Computed values

LiIrBi (P4/nmm), (001) surface by r2SCAN+rVV10 → surface energy 0.4 J m-2
trigonal V₂MgBaNa₂O₈ (P3̄m1, trigonal) by PBE0 → theoretical energy gap 6.2 eV
Ti2Au2C (P-3m1) by r2SCAN meta-GGA → volume 15 A^3/atom
NiSi3As (P-3m1) by r2SCAN meta-GGA → volume 18 A^3/atom